Computed values

| Compound | Case | Functional | Breaking C–C bond length in the transition state [Å] | Magnitude of the imaginary frequency at the transition state in the rigid-slab approximation [cm-1] | net charge on the adsorbate at the saddle point (Bader partitioning) [e] | ΔZPE‡ (forward) [eV] |
|---|---|---|---|---|---|---|
| decomposition of *CCHC to *CHC and *C on O-modified Ir(211) (O adatom coverage 5.5 nm⁻²) | in-plane cell area 1.09 nm² | rev-vdW-DF2 | 2.27 | 160 | -0.69 | -0.05 |